First-principles data

compound & space group & case & theory & remark & result \\
\hline
tetragonal intermetallic Hf$_2$Ni$_2$GaBi & I$\bar{4}$2d, No. 122 & - & HSE03 & - & computed band gap 0.33 eV \\
Nb3CrAl2C2 & P3m1 & (11-20) surface, 7.6 Å film & PBEsol & - & work function 3.72 eV \\
BaRh2Sb & R-3m & (10-10) surface, 5.2 Å film & HSE06 & - & computed band gap 0.00 eV \\
Co3Te4 & R-3m & neutral Co interstitial, 28-atom cell, Co-rich & r²SCAN+rVV10 & doubtful & defect formation energy 0.23 eV \\
HgZn4S5 & I-4 & neutral H interstitial, 30-atom cell & r2SCAN & - & computed widest gap near the Fermi level 1.494 eV; computed gap between filled and empty levels 0.000 eV \\
rhombohedral MnB$_2$GeO$_6$ & R$\bar{3}$, No. 148 & cadmium at the boron position, 1 in 8 & PBEsol & - & net spin moment of the cell 19 μB; largest spin moment on one atom 4.334 μB \\
tetragonal intermetallic Y$_2$Co$_2$Zn & P4/mbm, No. 127 & cadmium at the zinc position, 1 in 6 & PBEsol & - & density of states within about 0.4 eV of the Fermi level 0.942 states/eV per atom; spin polarisation near the Fermi level -2.51 % \\
(010)-oriented orthorhombic intermetallic MnAl$_2$ surface & Fddd, No. 70 & 7.9 Å film & r2SCAN & - & density of states within about 0.2 eV of the Fermi level 0.573 states/eV per atom; spin polarisation near the Fermi level -36.02 %; largest spin moment on one atom 3.558 μB \\